DFT results

Ca2Pd4InSn in #164, (10-10)-oriented surface, 7.9 Å film
functional: DFT-r2SCAN
mean nearest-neighbor separation: 2.728 angstrom
film thickness (nucleus to nucleus): 6.268 angstrom
shortest interatomic contact: 2.625 angstrom